DFT-HSE06 predicts that WBiO$_4$ (Pnc2, no. 30) has a ΔH$_f$ of -1.58 eV/atom.